DFT results

crystal  space group  system  theory  result
Ti6CN2  C2/m  (001) surface  RPBE  E_ads(N) from RPBE -2.33 eV
Nb4MoSb4  I4/m  (110) surface  RPBE  E_ads(O) from RPBE -0.585 eV
Sc16Mo7SeO48  Fmmm  -  r2SCANh  theoretical Eg (with SOC) 2.92 eV; volumetric mass density 4.49 g/cc; energy relative to the most stable decomposition products 64 meV/atom
D019 MoRh3  -  -  r²SCAN  net magnetization 0.00 μB/atom
GaGeS3  P-31m  (2-1-11) surface  r2SCAN+rVV10  specific surface energy 0.39 J m-2
C4N3Zr8  #166  -  r²SCAN  volumetric mass density 6.73 g/cc; energy relative to the most stable decomposition products 20 meV/atom; E_coh 7.41 eV/atom; DOS at the Fermi level 0.25 per eV per atom
OSc6 (2-1-11)  #162  -  r2SCAN+rVV10  workfunction 3.34 eV
SrIn  Cmcm  -  r²SCAN  modulus of elasticity in shear 19 GPa; elastic modulus 47 GPa
LiS2Sc  #166  -  HSE06 with spin-orbit coupling  theoretical VBM–CBM gap 2.45 eV
CoGaHNd  #129  -  r²SCAN  volumetric mass density 7.18 g/cc; energy relative to the most stable decomposition products 97 meV/atom; DOS at the Fermi level 0.35 per eV per atom
CaRh6As4  P-6m2  (11-21) surface  r²SCAN  specific surface energy 1.37 J m-2
N6Sc5Ta  #12  He at an interstitial site  r²SCAN  binding energy for single-He insertion -3.51 eV; relaxation volume of one He interstitial 5.1 Å³; change in total cell magnetisation on addition of one helium atom 0.00 Bohr magnetons
COs2SiTh (110)  #63  -  r2SCAN+rVV10  workfunction 3.04 eV
F2Mg3O12Ta4  #166  -  HSE06  theoretical lowest direct bandgap 4.73 eV; theoretical Eg (with SOC) 4.31 eV
Co2Hf3Zn3  #63  -  r²SCAN  cell volume per atom 16.1 A^3/atom
Hf3N  #65  -  r²SCAN  theoretical VBM–CBM gap 0.00 eV